{"formula": "aqueous species Ca(C₆H₅O₇)(H₂O)₅⁻", "case": "dodecahedral, singlet, ligand bound by 1 alcohol OH and 2 carboxyl O, protonated at coordinated alcohol O; ligand, in any protonation state: citrate", "xc": "B3LYP-D4/C-PCM with 12 explicit outer waters", "dav(Ca–O_carboxyl) [Å]": 2.462, "mean bond length from Ca to the ligand's alcohol OH [Å]": 2.447, "average Ca–OH₂ bond length [Å]": 2.513, "number of solute–outer water hydrogen bonds with the solute as donor": 9, "H-bond count with outer waters (solute as acceptor)": 10}
{"formula": "3C-SiC (space group F-43m) doped with 1.8×10²¹ cm⁻³ As occupying 3.7% of the C sites", "case": "periodic dopants in charge state q = 0, undoped lattice parameters from r2SCAN, w/o SOC", "xc": "LAK on r2SCAN geometries", "remark": "not checked against measurements", "number of conduction-band electrons per donor": 1}
{"formula": "In-Ga-Zn oxide (amorphous, 3:2:1 metal atomic ratio)", "case": "Ga atom (bonded to 4 O; 3.21 Å from the defect) at interstitial H (charge -1; as H on metal; nearest metals Ga at 1.6 Å, In at 2.5 Å, In at 2.7 Å, Ga at 3.2 Å and Ga at 3.3 Å)", "xc": "LAK on r2SCAN geometries", "remark": "such values missed their lab check; a learned potential made the glass; usually not the lowest form at this charge; includes a lasting rearrangement of the glass", "⁷¹Ga quadrupole coupling C_Q (eQV_zz/h) [MHz]": -18.0}
{"formula": "gaseous Si(O)Me", "case": "name: methyloxosilicon", "xc": "CCSD(T)//ωB97X-D3(BJ)", "remark": "not checked against measurements", "vertical ionisation energy (VIE) [eV]": 8.83, "ionization energy (adiabatic) [eV]": 8.14, "EA_v [eV]": 1.65, "adiabatic electron affinity (AEA) [eV]": 1.94, "anion vertical electron detachment energy (VEDE) [eV]": 2.07}